First-principles data

r2SCAN predicts that NiPmSi3 in I4mm, no. 107 has a density of 5.88 g/cm³, an energy above competing phases of 59 meV/atom and a states at Fermi level of 0.24 per eV per atom.
r2SCAN gives MgS in F-43m a depth of the self-trapped hole's level of 0.95 eV and a hole self-trapping energy of 0.22 eV.
HSE06 gives Cd7Hg8S8Te8W in P1, no. 1 a calculated least direct gap of 0.73 eV.
RPA, on RPBE's structures predicts that Nb2PdTa(001) surface in Cmmm, no. 65 has an adsorption energy of CO in the RPA of -2.03 eV.
r2SCAN gives Ba8BiF40Rh7(001) surface in P-1, no. 2 (remark: may be polar) a surface energy of 0.65 J/m².
r2SCAN+rVV10 predicts that rock-salt ScSe(100) surface in Fm-3m, no. 225 has a surface energy of 0.62 J/m².
the study of adsorption in HSE06 (starting from r2SCAN's structures) gives O4Y2(001) surface in C2/m, no. 12 an adsorption energy of F by HSE06 of 1.489 eV.
r2SCAN predicts that AsNiO3(10-1) surface in P1, no. 1 (remark: may be polar) has a surface energy of 0.86 J/m².
r2SCAN+rVV10 gives GdFeO3-type NaO3Pa a shear modulus of 57 GPa and a Young's modulus of 141 GPa.
In experiments on Pt12Si5 (I4/m), the density is 16.11 g/cm³ (β, Ni12P5 type). r2SCAN predicts that Pt12Si5 in I4/m, no. 87 has a density of 16.42 g/cm³, an energy above competing phases of 122 meV/atom, a cohesive energy of 5.96 eV/atom and a states at Fermi level of 0.35 per eV per atom.
r2SCAN+rVV10 gives AsLaO3 in P2_1/c, no. 14 a density-of-states mass of the electrons of 3.22 mₑ, a density-of-states mass of the holes of 9.34 mₑ, an electrons' least distance to the next band, among the states near their edge of 0.00 eV, an electron mass in the lightest direction of 1.57 mₑ, an electron mass in the heaviest direction of 2.56 mₑ and a distance from the electrons' edge to the other spin's of 0.00 eV.
r2SCAN predicts that Mo11FeSi24 in C2 has a volume of 13.2 Å³ per atom.